DFT results

1. orthorhombic Zr2TiNiIr2Al3 [Amm2, orthorhombic]: r2SCAN Im ε_inter at ħω = 0.5 eV 31, Im ε_inter at ħω = 0.75 eV 29, Im ε_inter at ħω = 1 eV 43, Im ε_inter at ħω = 1.25 eV 48, Im ε_inter at ħω = 1.5 eV 35, Im ε_inter at ħω = 2 eV 23
2. RbCaScBr6 [P-31c]: r2SCAN+rVV10 volume per atom 36 Å3/atom
3. monoclinic Tl3Sr2PaO6 [C2/m, monoclinic]: r2SCAN average Tl Bader charge 0.63 e, average Sr Bader charge 1.59 e, average Pa Bader charge 2.84 e, average O Bader charge -1.32 e
4. orthorhombic Zr4SnC2 [Cmcm, orthorhombic]: r2SCAN σ_abs/V for a small spherical nanoparticle in water at λ = 400–700 nm 13 μm²/μm³, σ_abs/V for a small spherical nanoparticle in water at λ = 700–1350 nm 6.8 μm²/μm³
5. NaCaPS4 [P21/m]: r2SCAN with spin–orbit coupling valence-band spin splitting 0.00 meV, coefficient α of the SOC-induced valence-band spin splitting 0.00 eV Å, spin-splitting energy ΔE (CB) 0.00 meV, spin-splitting coefficient α for conduction electrons 0.00 eV Å
6. hexagonal ScPtSn [P-62c, hexagonal]: r2SCAN second-order elastic constant C11 225 GPa, second-order elastic constant C12 96.5 GPa, second-order elastic constant C13 99.4 GPa, second-order elastic constant C33 153 GPa, second-order elastic constant C44 73.9 GPa
7. monoclinic Ac2OS2 [P21/c, monoclinic]: r2SCAN calculated Eg 3.1 eV
8. monoclinic C6H5FN2O4 [Pc, monoclinic]: r2SCAN+rVV10 mean atoms-in-molecules (AIM) basin volume for C 6.7 Å^3, mean atoms-in-molecules (AIM) basin volume for H 4.1 Å^3, mean atoms-in-molecules (AIM) basin volume for O 17.4 Å^3, mean atoms-in-molecules (AIM) basin volume for N 11.9 Å^3, mean atoms-in-molecules (AIM) basin volume for F 15.6 Å^3
9. rhombohedral Rb4Bi3UTe8 [R-3m, rhombohedral]: r2SCAN+rVV10 abs(m_spin) on U (SOC) 2.52 μB
10. Rb4Ag3F10 [I4/mmm]: r2SCAN heat of formation -2.2 eV/atom
11. orthorhombic Y2Mn5B4 [Fmmm, orthorhombic]: r2SCAN L* value 73, CIELAB a* (+ red, − green) 0.00, b* value 2, metric chroma C*ab 2
12. tetragonal Ti6MoCo [I4/mmm, tetragonal]: r2SCAN bulk modulus B 122 GPa